Simulation summary

Compound  Symmetry  System  Method  Remark  Result
amorphous Ga-Zn mixed oxide with a molar Ga-to-Zn ratio of 1:5  -  Zn atom (bonded to 4 O; 3.49 Å from the defect) at an O vacancy holding two H (charge 0; as two H on metals; the missing O was bonded to 1 Ga and 3 Zn; nearest metals Zn at 1.6 Å, Ga at 2.0 Å, Zn at 2.2 Å, Zn at 2.3 Å and Ga at 3.3 Å)  r²SCAN  such values missed their lab check; a learned potential made the glass  ⁶⁷Zn quadrupolar coupling constant C_Q 20.8 MHz; electric field gradient asymmetry parameter 0.60
amorphous In-Zn mixed oxide with a molar In-to-Zn ratio of 5:1  -  O atom (neighbours Zn at 2.00 Å (which has 5 O), Zn at 2.02 Å (4 O), Zn at 2.16 Å (5 O), In at 2.18 Å (5 O); 2.75 Å from the defect) at an O vacancy (charge 0; the missing O was bonded to 3 In; nearest metals In at 1.8 Å, In at 1.9 Å, In at 2.2 Å, Zn at 3.4 Å and Zn at 3.5 Å), 1 eV broadening, energy scale calibrated to ZnO's measured peak  r2SCAN with a full core hole  not checked against measurements; a learned potential made the glass; it may ionize in a larger cell; includes a lasting rearrangement of the glass  O K-edge absorption cross section at the 1st of 3 peaks 1.11 Mb; σ_peak (O K-edge, 2nd of 3 peaks) 0.86 Mb; O K-edge absorption cross section at the 3rd of 3 peaks 0.53 Mb
alpha-Al2O3  No. 167  defect pair of a C-for-O substitution and a Zr-for-Al substitution, charge +1, atom: C with 1 O at 1.71 Å, 3 Al at 1.97 to 2.03 Å and 1 Zr at 2.16 Å, part of the defect  PBEsol ΔSCF on r2SCAN geometries  such values missed their lab check; less sure, as charge may have moved towards the hole  C 1s core-level binding energy shift relative to substitutional C on the Al site in charge state +1 -7.69 eV
amorphous SiO2 with 4.1 OH/nm²  -  loss peak (mostly the O-H stretch of hydrogen-bonded OH bonded to Si) in the infrared difference spectrum (after less before, reacting groups only, field normal to the surface, 20 cm-1 line width) of the step O-H* + (O)2Hf(NEtMe)2* → (O)3Hf(NEtMe)* + HNEtMe (earlier: Hf(NEtMe)4 binds at O-H and loses NEtMe as HNEtMe, then the grafted group loses NEtMe as HNEtMe to another O-H), 1.5 nm² cell  r2SCAN+rVV10  not checked against measurements; one small patch, and a learned potential made the glass; the product may have lower forms  lost infrared intensity, normalised to one cell and quoted for a single line of matching height 19 km/mol
Ge  No. 227  Fe interstitial at the 30° Shockley partial dislocation, Burgers vector 1/6⟨112⟩, line along ⟨110⟩, glide plane (111), core structure: glide set, with its core atoms paired along the line, one defect per 16.1 Å of line  HSE06 on r2SCAN geometries  not checked against measurements; an electronic state is unsure  most stable charge state at the dislocation core with the Fermi level at mid-gap -1 e; most stable charge state in the bulk with the Fermi level at mid-gap 1 e; ε(+1/-1) − E_VBM,bulk at the core 0.28 eV
O adatom on CO-precovered, Si-terminated Mo3Si(110) (3.0 CO per nm²)  -  1.35 nm² cell  rev-vdW-DF2  -  minimum adsorbate–surface O–Si distance 1.69 Å; minimum adsorbate–surface O–Mo distance 2.15 Å
InGaZnO4  P2/m  Li on Zn's site next to Zn on Ga's site, Ga and Zn ordered in rows, charge -1, spin 1/2, about C1 symmetry, nucleus: O with 1 Li at 1.95 Å and 3 In at 2.12 to 2.14 Å, 2.81 Å from the atom with the most spin  HSE06  -  ¹⁷O isotropic hyperfine coupling constant -7.70 MHz; anisotropic ¹⁷O hyperfine coupling constant b (A∥ = a + 2b) -5.37 MHz; ¹⁷O C_Q 2.83 MHz; asymmetry parameter η 0.16; ∫(ρ↑ − ρ↓) dV over the atom's Voronoi cell 0.029 electrons; s-orbital spin population in the atom's PAW sphere 0.001 electrons
amorphous multicomponent oxide with In, Ga and Zn cations in a mole ratio of 3:1:1  -  In atom (bonded to 6 O; 3.76 Å from the defect) at interstitial H (charge -1; as a hydroxyl; nearest metals Ga at 2.5 Å, In at 2.7 Å, Ga at 2.7 Å, In at 2.9 Å and Ga at 3.1 Å)  r²SCAN  such values missed their lab check, which had only other elements; a learned potential made the glass; it may ionize in a larger cell; metals trap two of the electrons, and in HSE06 such forms are almost never as stable as charge +1; includes a lasting rearrangement of the glass  C_Q(¹¹⁵In) 100 MHz; electric field gradient asymmetry parameter 0.83
a single Co adatom on Ta(110) with Mo in a quarter of its top layer  -  -  transition-state theory on r2SCAN+rVV10  not checked against measurements; functionals disagree on its spin; the added element's arrangement is assumed; the prefactor is assumed, and may be tenfold off  surface exchange rate per path for the adatom at 25 °C 3.8e-10 s⁻¹; surface exchange rate per path for the adatom at 100 °C 9.5e-06 s⁻¹; surface exchange rate per path for the adatom at 250 °C 0.97 s⁻¹; surface exchange rate per path for the adatom at 400 °C 580 s⁻¹
clean bixbyite Y2O3(111) surface  -  surface Y atom (bonded to 5 O, and to O of the adsorbate; 1.0 Å below the adsorbate-free surface's top heavy atom; one of 3 alike) beside reacted HCOOH (split into CHO2 (on Y) and H (on O)), coverage 0.52 per nm²  HSE06 ΔSCF on r2SCAN+rVV10 geometries  its lab check passed, but had no case like this; its calibration, in a metal, may not carry over; other products may be lower; less sure for a transition metal in a compound  Y 3d5/2 binding energy (referenced to the vacuum level of the adsorbate-free surface, calibrated to one measured line) 161.19 eV
surface reaction CH3N(CH2)CH2_ads → CH3N(CH)CH2_ads + H_ads on single-crystal Pt(111)  -  -  RPBE//rev-vdW-DF2  not checked against measurements  ΔE_r (each adsorbed species calculated separately) -0.30 eV
Al0.25Ga0.75N(0001)-(2×2):H with N adatoms  -  reaction Mg(C5H5)2(g) + H* → MgC5H5* + C5H6(g) (exchange with a surface group; the molecule's C atom bonds to the surface group's H atom, and the rest of the molecule stays on the surface) at a surface N adatom, 1.04 nm² cell  HSE06-D3(BJ)//r2SCAN+rVV10  not checked against measurements; a higher saddle may lie on the way; one random arrangement of the alloy; the saddle covers only a later part of the step; the saddle covers only part of the step  E_a,rev (from adsorbed products) 0.58 eV
the reaction AlH(CH3)2* → Al(CH3)2* + H* on Al/Ir-terminated IrAl(110) precovered with 2.9 CH2CHCH2 per nm²  -  1.02 nm² cell  rev-vdW-DF2  this method missed its lab check on clean surfaces' barriers; an earlier saddle may be higher  transition-state energy relative to the adsorbed reactant 1.23 eV; reverse barrier referenced to the products adsorbed separately 1.30 eV; E_TS − E(gas-phase reactant) -1.62 eV
surface reaction cyclo[CH2CH2CH2CHCH]* → cyclo[CH2CH2CHCHCH]* + H* over the Si-terminated (210) facet of HfSi (axes b < c < a)  -  -  r2SCAN+rVV10//rev-vdW-DF2  not checked against measurements  ΔE_r (each adsorbed species calculated separately) 0.53 eV
bimolecular gas-phase exchange IrH2F4 + AlH3 → IrH3F3 + AlH2F  -  -  ωB97M-V//ωB97X-D3(BJ)  not checked against measurements; a species has a lower, rearranged form; strong spin-orbit coupling is left out; a species is a high-lying quartet, not what would really form  298 K reaction enthalpy -118.1 kJ mol⁻¹; Gibbs free energy of the products relative to the reactants at 100 °C and 1 bar -126.3 kJ mol⁻¹; Gibbs free energy of the products relative to the reactants at 200 °C and 1 bar -128.3 kJ mol⁻¹; Gibbs free energy of the products relative to the reactants at 300 °C and 1 bar -130.1 kJ mol⁻¹; Gibbs free energy of the products relative to the reactants at 400 °C and 1 bar -131.9 kJ mol⁻¹
(10-10)-oriented AlN functionalized with a single NH2 at every surface Al site and a single H at every surface N site  -  reaction N-H* + SiH2(NEt2)2 → N-SiH2(NEt2)* + HNEt2 (first ligand exchange), 0.93 nm² cell  RPBE//r2SCAN+rVV10  r2SCAN+rVV10 missed its lab check on barriers; a higher saddle may lie on the way; crowded by its periodic images  E_act (adsorbed reactants → TS) 1.48 eV; E_TS relative to the separated reactants 2.05 eV; activation barrier for the reverse reaction, starting from the adsorbed products 1.15 eV; overall barrier height including desorption, max(E_j − E_i) over all states i and later states j 2.05 eV
clean TiN(100) surface  -  O atom (bonded to C and Si, and to Ti of the surface; O-C 1.43 Å, O-Si 1.70 Å, O-surface Ti 2.21 Å) of intact adsorbed Si(OEt)4, coverage 0.86 per nm²  r2SCAN ΔSCF on r2SCAN+rVV10 geometries  its lab check passed, but had no case like this; the hole is probably overscreened in this small cell  BE(O 1s) relative to the Fermi edge with single-line experimental calibration 533.51 eV
TiO2  No. 141  mode I cleavage on (001), anatase structure, cut between atomic planes 1.58 Å apart, with O outermost on both sides  r²SCAN  -  decohesion stress at 1.05 Å opening without atomic relaxation 11.7 GPa; decohesion stress at 1.4 Å opening without atomic relaxation 6.69 GPa; decohesion stress at 1.9 Å opening without atomic relaxation 2.88 GPa; decohesion stress at 2.6 Å opening without atomic relaxation 0.83 GPa; decohesion stress at 3.6 Å opening without atomic relaxation 0.29 GPa
CH4 on GaN(0001) with 0.75 Cl per top Ga atom  -  coverage 0.95 per nm², intact  rev-vdW-DF2//r2SCAN+rVV10  not checked against measurements; the slab has an unscreened polarization field  energy of adsorption, negative when adsorption is favorable -0.11 eV
shorted MIM capacitor with a wurtzite Al0.67Sc0.33N(0001) dielectric and Pt(111) electrodes  -  8 cation planes thick, ordered alloy with zigzag chains of the rarer cation, fcc Pt strained to fit the film, abrupt single-domain model, with Sc in place of all the outermost cations at its top interface  RPBE on r2SCAN+rVV10 geometries  not checked against measurements; such voltages were far off in lab checks, mostly with the wrong sign  top-minus-bottom electron barrier asymmetry at D = 0, expressed as a voltage 0.58 V
SiH3SiH2_ad → SiH3_ad + SiH2_ad on NiSi(010) (Ni/Si-term., b < a < c)  -  -  harmonic transition-state theory on rev-vdW-DF2  this method missed its lab check on barriers; a pose with a barely broken bond is lower; further bonds break past the saddle  log10 k_b (s⁻¹ per site, unit coverages) at 300 °C 6.2
amorphous multicomponent oxide with In, Ga and Zn cations in a mole ratio of 5:1:3  -  O atom (bonded to 4 In and 1 Zn; 3.39 Å from the defect) at interstitial H (charge -1; as a hydroxyl; nearest metals Zn at 2.3 Å, Zn at 2.4 Å, In at 2.5 Å, Zn at 2.7 Å and Ga at 2.8 Å)  r²SCAN  not checked against measurements; a learned potential made the glass; the structure isn't a minimum in HSE06; it may ionize in a larger cell; metals trap two of the electrons, and in HSE06 such forms are almost never as stable as charge +1; includes a lasting rearrangement of the glass; without the cell's charged background, about 0.2 eV higher per unit of positive charge; with the core hole its sign may differ  initial-state contribution to the O 1s binding energy shift from the average over O atoms in the defect-free film 0.16 eV; O 1s binding energy shift in the initial-state approximation, relative to the same atom without the defect -0.20 eV
amorphous In-Zn mixed oxide with a molar In-to-Zn ratio of 1:2  -  O atom (bonded to 2 In and 1 Zn; to 2 In and 2 Zn without the defect; 2.70 Å from the defect) at an O vacancy holding two H (charge 0; as two H on metals; the missing O was bonded to 2 In and 1 Zn; nearest metals Zn at 1.8 Å, In at 1.9 Å, In at 2.4 Å, In at 3.1 Å and Zn at 3.6 Å)  HSE06 on r2SCAN geometries  such values missed their lab check; a learned potential made the glass  ¹⁷O NMR quadrupolar coupling parameter C_Q 4.81 MHz
Al  No. 225  In impurity on the (111) surface, unreconstructed, with the B step (close-packed, with a triangular microfacet), on the vicinal (332) surface with terraces 13.1 Å wide, one In per 8.5 Å of step  GGA-PBEsol  the same calculation in r2SCAN+rVV10 missed its lab check  step binding energy (most stable step site vs. most stable terrace site, positive if the step is favored) 0.27 eV; step energy change Δβ per unit length (In moved from terrace to step) -31 meV/Å; log₁₀ of the step/terrace Boltzmann population ratio per site at 25 °C (lowest-energy site of each, dilute limit) 4.5; log₁₀ of the step/terrace Boltzmann population ratio per site at 200 °C (lowest-energy site of each, dilute limit) 2.9; log₁₀ of the step/terrace Boltzmann population ratio per site at 400 °C (lowest-energy site of each, dilute limit) 2.0
Si3N4  No. 159  α-Si3N4-type structure, in shear on (0001) along [11-20], other stresses relaxed  GGA-PBEsol  the indices depend on the axes' setting, which may be turned 180° about c from the usual one  true shear stress at a shear strain of 21% 25.6 GPa; true shear stress at a shear strain of 24.5% 30.0 GPa; true shear stress at a shear strain of 28% 34.5 GPa; true shear stress at a shear strain of 31.5% 38.7 GPa; true shear stress at a shear strain of 35% 42.2 GPa; true shear stress at a shear strain of 36.1% 42.7 GPa
adsorbed Si3H8 splitting into adsorbed SiH3SiH2 and adsorbed SiH3 on the Si-terminated (10-12) facet of NbSi2, precovered with 3.9 N(CH3)2 nm⁻²  -  1.53 nm² cell  r2SCAN+rVV10//rev-vdW-DF2  not checked against measurements; an adsorbed state may be short-lived; it may split as it lands; the surface itself rearranges; the layer rearranges into a higher form than its reference, and a lower one may exist  ΔE_r (each adsorbed species calculated separately) -1.22 eV
amorphous In-Zn mixed oxide with a molar In-to-Zn ratio of 1:5  -  O atom (bonded to 4 Zn at 1.96 to 2.08 Å) (the higher in coupling of 2 such), defect-free, quenched sample 5  r²SCAN  such values missed their lab check; a learned potential made the glass  ¹⁷O NMR quadrupolar coupling parameter C_Q -2.17 MHz; electric field gradient asymmetry parameter 0.82
zinc-blende CdTe  F-43m  Ta on Cd's site  r2SCAN+rVV10 with HSE06 band edges  spin-orbit coupling matters here, and is left out; less sure for a partly filled d or f shell; a charge may not be stable  (3+/2+) level relative to the valence band maximum 0.21 eV; (3+/2+) level's depth below the conduction band minimum 1.37 eV
luzonite-type Ga3AlAs4  -  vanadium-for-Ga substitution, an ordered alloy  r2SCAN with HSE06 band edges  this method missed its lab check  maximum stable charge state 0.00 e; lowest stable defect charge state -1 e
B in-diffusion at MnP-type RhSi(011) terminated by Si  -  axes b < a < c, 1.3 B atoms/nm², from its most stable site on the surface to that up to 2.15 Å deep  RPBE on rescaled rev-vdW-DF2 geometries  not checked against measurements  overall barrier height excluding zero-point energy 0.58 eV
HfO2 with the monoclinic P21/c structure, Tm acceptors on 6.25% of the cation sublattice, O-site vacancies (1.56%) providing charge compensation  -  stress-free, one quasi-random Hf30Tm2O63 cell  r²SCAN  not checked against measurements  total energy relative to the ferroelectric orthorhombic phase (Pca21) -52.8 meV per formula unit
ferroelectric orthorhombic HfO2  -  defect pair of a F-for-O substitution and a Sc-for-Hf substitution, charge -1, spin 1/2, on the O site with 3 Hf at a mean 2.10 Å, about C1 symmetry, nucleus: Hf with 7 O at 2.06 to 2.25 Å, 3.44 Å from the atom with the most spin  HSE06  hardly checked against measurements for such a metal; this charge is never the stable one; the electron may be partly the host's own; the orbital term is left out, and may be large; the isotropic part lacks core polarization  smallest-magnitude principal value of the ¹⁷⁷Hf hyperfine tensor -5.73 MHz; ¹⁷⁷Hf principal hyperfine coupling constant (middle by magnitude) -10.8 MHz; ¹⁷⁷Hf A-tensor eigenvalue of largest magnitude -11.7 MHz